{"formula": "AlGa₅N₆", "sg": "P3m1", "case": "+1% uniaxial strain along [11-20], other dimensions held", "xc": "MACE-MPA-0 (machine-learned potential)", "strain-induced change in total energy [meV/atom]": 1.111, "longitudinal stress in uniaxial tension (+) or compression (−) [GPa]": 3.082}
{"formula": "MoW₂", "sg": "Fmmm", "case": "+3% uniaxial strain along [100]", "xc": "EAM (force field)", "volume per atom [Å3/atom]": 16.0}
{"formula": "TaScSbP", "sg": "P6̄m2", "case": "+2.4% uniaxial strain along [1-100]", "xc": "PBEsol", "average lateral strain [%]": -0.814}
{"formula": "Mo₃WS₃Se₅", "sg": "P3m1", "case": "+1.5% biaxial strain in the (0001) plane", "xc": "PBE+D3(BJ)", "volume per atom [Å3/atom]": 19.3}